formula & case & method & remark & intrinsic coercive field from max. dE/dP along the path, forward switching [MV/cm] & homogeneous-switching coercive field from the path's steepest slope, backward [MV/cm] \\
\hline
gadolinium-doped Hf$_{0.25}$Zr$_{0.75}$O$_2$ in the polar Pca2_1 phase, Gd on 6.25% of cation sites with compensating V_O on 1.56% of O sites & stress-free, one quasi-random Zr23Hf7Gd2O63 cell, uniform polarization reversal with oxygen crossing the cation planes, through Pbcm & r²SCAN & the same calculation in r2SCAN+rVV10 missed its lab check; real films switch at far lower fields & 16.6 & 16.1 \\
calcium-doped Hf$_{0.25}$Zr$_{0.75}$O$_2$ in the polar Pca2_1 phase, Ca on 3.12% of cation sites with compensating V_O on 1.56% of O sites & stress-free, one quasi-random Zr24Hf7CaO63 cell, uniform polarization reversal through the tetragonal structure & LDA & the same calculation in r2SCAN+rVV10 missed its lab check; real films switch at far lower fields & 8.5 & 6.6 \\
polar orthorhombic (Pca21) ZrO2 with Y on 6.25% of the cation sites and H on 3.12% of the anion sites & stress-free, one quasi-random Zr30Y2O62H2 cell, uniform polarization reversal with oxygen crossing the cation planes, through Pbcm & GGA-PBEsol & the same calculation in r2SCAN+rVV10 missed its lab check; real films switch at far lower fields & 13.9 & 13.9 \\
polar Pca2₁ phase of HfO$_2$ with 6.25 cat.% Sr and 12.5 cat.% Ta & stress-free, one quasi-random Hf26Ta4Sr2O64 cell, uniform polarization reversal with oxygen crossing the cation planes, through Pbcm & r²SCAN & the same calculation in r2SCAN+rVV10 missed its lab check; real films switch at far lower fields & 20.3 & 16.3 \\
barium-doped Hf$_{0.5}$Zr$_{0.5}$O$_2$ in the polar Pca2_1 phase, Ba on 3.12% of cation sites with compensating V_O on 1.56% of O sites & (001) film at 0% biaxial strain, one quasi-random Zr16Hf15BaO63 cell, uniform polarization reversal through the tetragonal structure & LDA & the same calculation in r2SCAN+rVV10 missed its lab check; the tetragonal structure is no minimum here, so the path may pass by others; real films switch at far lower fields & 12.0 & 5.4 \\
polar orthorhombic Pca2_1 phase of HfO$_2$ with 12.5% of its cations replaced by La plane by plane in adjacent planes normal to its a axis and 3.12% of its O sites vacant for charge compensation & stress-free, Hf28La4O62 cell, uniform polarization reversal with oxygen crossing the cation planes, through Pbcm & r2SCAN+rVV10 & this method missed its lab check; includes an atom's hop to another site; real films switch at far lower fields & 19.0 & 19.1 \\
polar orthorhombic (Pca21) Hf$_{0.5}$Zr$_{0.5}$O$_2$ with Y on 3.12% of the cation sites and H on 1.56% of the anion sites & stress-free, one quasi-random Zr16Hf15YO63H cell, uniform polarization reversal through the tetragonal structure & LDA & the same calculation in r2SCAN+rVV10 missed its lab check; real films switch at far lower fields & 12.1 & 12.5 \\
magnesium- and zirconium-codoped wurtzite AlN, with 8.33% and 8.33% of cation sites occupied, respectively & (0001) film at -1% biaxial strain, one quasi-random Al40Mg4Zr4N48 cell, uniform polarization reversal through the layered hexagonal structure & r2SCAN+rVV10 & this method missed its lab check; real films switch at far lower fields & 33.4 & 32.7 \\
wurtzite GaN with Zn on 16.7% of the cation sites and Hf on 16.7% of the cation sites & (0001) film at 0% biaxial strain, one quasi-random Ga32Zn8Hf8N48 cell, uniform polarization reversal through the layered hexagonal structure & GGA-PBEsol & the same calculation in r2SCAN+rVV10 missed its lab check; real films switch at far lower fields & 29.0 & 29.4 \\
calcium-doped HfO$_2$ in the polar Pca2_1 phase, Ca on 6.25% of cation sites with compensating V_O on 3.12% of O sites & (001) film at -2% biaxial strain, one quasi-random Hf30Ca2O62 cell, uniform polarization reversal with the polar and spacer layers swapping roles & LDA & the same calculation in r2SCAN+rVV10 missed its lab check; real films switch at far lower fields & 10.2 & 4.4 \\
thulium-doped HfO$_2$ in the polar Pca2_1 phase, Tm on 12.5% of cation sites with compensating V_O on 3.12% of O sites & stress-free, one quasi-random Hf28Tm4O62 cell, uniform polarization reversal with oxygen crossing the cation planes, through Pbcm & r2SCAN+rVV10 & this method missed its lab check; real films switch at far lower fields & 24.1 & 31.5 \\
polar Pca2₁ phase of ZrO$_2$ with 6.25 cat.% Y and 3.12 cat.% W & stress-free, one quasi-random Zr29Y2WO64 cell, uniform polarization reversal with oxygen crossing the cation planes, through Pbcm & r²SCAN & the same calculation in r2SCAN+rVV10 missed its lab check; real films switch at far lower fields & 14.9 & 14.8 \\
aluminum-doped HfO$_2$ in the polar Pca2_1 phase, Al on 12.5% of cation sites with compensating V_O on 3.12% of O sites & (111) film at -2% biaxial strain, one quasi-random Hf28Al4O62 cell, uniform polarization reversal with oxygen crossing the cation planes, through Pbcm & LDA & the same calculation in r2SCAN+rVV10 missed its lab check; a more distorted form of the stress-free polar phase is lower; real films switch at far lower fields & 16.0 & 17.1 \\
polar orthorhombic (Pca21) Hf$_{0.5}$Zr$_{0.5}$O$_2$ with La on 6.25% of the cation sites and H on 3.12% of the anion sites & stress-free, one quasi-random Hf15Zr15La2O62H2 cell, uniform polarization reversal with the polar and spacer layers swapping roles & r²SCAN & the same calculation in r2SCAN+rVV10 missed its lab check; another path to the same state is lower; real films switch at far lower fields & 12.4 & 7.8 \\
boron- and gadolinium-codoped wurtzite AlN, with 4.17% and 4.17% of cation sites occupied, respectively & stress-free, one quasi-random Al44B2Gd2N48 cell, uniform polarization reversal through the layered hexagonal structure & r²SCAN & the same calculation in r2SCAN+rVV10 missed its lab check; real films switch at far lower fields & 34.2 & 35.8 \\
polar orthorhombic (Pca21) ZrO2 with Lu on 6.25% of the cation sites and compensating vacancies on 1.56% of the O sites & (001) film at +2% biaxial strain, one quasi-random Zr30Lu2O63 cell, uniform polarization reversal with the polar and spacer layers swapping roles & r²SCAN & the same calculation in r2SCAN+rVV10 missed its lab check; real films switch at far lower fields & 20.0 & 30.3 \\
polar orthorhombic (Pca21) ZrO2 & (011) film at -2% biaxial strain, uniform polarization reversal with the polar and spacer layers swapping roles & r²SCAN & the same calculation in r2SCAN+rVV10 missed its lab check; real films switch at far lower fields & 9.2 & 9.2 \\
polar orthorhombic ZrO$_2$ whose cation sites are 3.12% Y and 3.12% Gd, with 1.56% of the O sites vacant to compensate & stress-free, one quasi-random Zr30YGdO63 cell, uniform polarization reversal through the tetragonal structure & r²SCAN & the same calculation in r2SCAN+rVV10 missed its lab check; real films switch at far lower fields & 7.6 & 5.3 \\
polar orthorhombic (Pca21) ZrO$_2$ with La on 6.25% of the cation sites and H on 3.12% of the anion sites & stress-free, one quasi-random Zr30La2O62H2 cell, uniform polarization reversal with the polar and spacer layers swapping roles & LDA & the same calculation in r2SCAN+rVV10 missed its lab check; real films switch at far lower fields & 9.1 & 7.0 \\
polar orthorhombic Hf$_{0.5}$Zr$_{0.5}$O$_2$ (Pca2₁) with N on 3.12% of anion sites, charge-compensated by vacancies on 1.56% of O sites & (111) film at -2% biaxial strain, one quasi-random Hf16Zr16O61N2 cell, uniform polarization reversal with the polar and spacer layers swapping roles & r2SCAN+rVV10 & this method missed its lab check; real films switch at far lower fields & 9.3 & 6.7 \\
polar orthorhombic (Pca21) HfO2 with Gd on 12.5% of the cation sites and compensating vacancies on 3.12% of the O sites & (111) film at 0% biaxial strain, one quasi-random Hf28Gd4O62 cell, uniform polarization reversal with the polar and spacer layers swapping roles & LDA & the same calculation in r2SCAN+rVV10 missed its lab check; includes an atom's hop to another site; real films switch at far lower fields & 9.0 & 3.4 \\
polar orthorhombic (Pca21) ZrO$_2$ with Gd on 12.5% of the cation sites and F on 6.25% of the anion sites & stress-free, one quasi-random Zr28Gd4O60F4 cell, uniform polarization reversal through the tetragonal structure & r2SCAN+rVV10 & this method missed its lab check; the tetragonal structure is distorted; real films switch at far lower fields & 13.1 & 7.7 \\
polar orthorhombic (Pca2_1) ZrO$_2$, Mg on 3.12% of cation sites, compensating O vacancies on 1.56% of O sites, uncompensated O vacancies on 1.56% of O sites & stress-free, one quasi-random Zr31MgO62 cell, uniform polarization reversal through the tetragonal structure & GGA-PBEsol & the same calculation in r2SCAN+rVV10 missed its lab check; real films switch at far lower fields & 8.4 & 7.1 \\
strontium-doped Hf$_{0.5}$Zr$_{0.5}$O$_2$ in the polar Pca2_1 phase, Sr on 6.25% of cation sites with compensating V_O on 3.12% of O sites & (001) film at 0% biaxial strain, one quasi-random Hf15Zr15Sr2O62 cell, uniform polarization reversal with oxygen crossing the cation planes, through Pbcm & r²SCAN & the same calculation in r2SCAN+rVV10 missed its lab check; real films switch at far lower fields & 17.8 & 18.0 \\
polar orthorhombic (Pca21) Hf0.5Zr0.5O2 with Al on 3.12% of the cation sites and H on 1.56% of the anion sites & stress-free, one quasi-random Zr16Hf15AlO63H cell, uniform polarization reversal through the tetragonal structure & r²SCAN & the same calculation in r2SCAN+rVV10 missed its lab check; real films switch at far lower fields & 13.3 & 9.6 \\
wurtzite AlN with Sr on 8.33% of the cation sites and Sn on 8.33% of the cation sites & stress-free, one quasi-random Al40Sr4Sn4N48 cell, uniform polarization reversal through the layered hexagonal structure & GGA-PBEsol & the same calculation in r2SCAN+rVV10 missed its lab check; real films switch at far lower fields & 28.8 & 27.7 \\
gadolinium-doped Hf$_{0.75}$Zr$_{0.25}$O$_2$ in the polar Pca2_1 phase, Gd on 12.5% of cation sites with compensating V_O on 3.12% of O sites & stress-free, one quasi-random Hf21Zr7Gd4O62 cell, uniform polarization reversal through the tetragonal structure & r2SCAN+rVV10 & this method missed its lab check; real films switch at far lower fields & 8.6 & 2.4 \\
non-centrosymmetric orthorhombic Pca21 HfO$_2$ with S on 3.12% of the anion positions & stress-free, Hf32O62S2 cell, uniform polarization reversal with oxygen crossing the cation planes, through Pbcm & r²SCAN & the same calculation in r2SCAN+rVV10 missed its lab check; real films switch at far lower fields & 14.6 & 14.6 \\
polar Pca2₁ phase of Hf$_{0.5}$Zr$_{0.5}$O$_2$ with 3.12 cat.% Sc and 3.12 cat.% P & stress-free, one quasi-random Hf15Zr15ScPO64 cell, uniform polarization reversal with the polar and spacer layers swapping roles & GGA-PBEsol & the same calculation in r2SCAN+rVV10 missed its lab check; real films switch at far lower fields & 19.4 & 19.0 \\
magnesium- and silicon-codoped wurtzite Al$_{0.67}$Sc$_{0.33}$N, with 2.08% and 2.08% of cation sites occupied, respectively & stress-free, one quasi-random Al30Sc16SiMgN48 cell, uniform polarization reversal through the layered hexagonal structure & r2SCAN+rVV10 & this method missed its lab check; real films switch at far lower fields & 12.4 & 12.0 \\
lanthanum-doped ZrO$_2$ in the polar Pca2_1 phase, La on 6.25% of cation sites with compensating V_O on 1.56% of O sites & (001) film at +2% biaxial strain, one quasi-random Zr30La2O63 cell, uniform polarization reversal with oxygen crossing the cation planes, through Pbcm & GGA-PBEsol & the same calculation in r2SCAN+rVV10 missed its lab check; real films switch at far lower fields & 14.1 & 14.0 \\
wz-GaN alloyed with P at an anion fraction of 2.08% & stress-free, Ga48PN47 cell, uniform polarization reversal through the layered hexagonal structure & LDA & the same calculation in r2SCAN+rVV10 missed its lab check; real films switch at far lower fields & 39.9 & 39.8 \\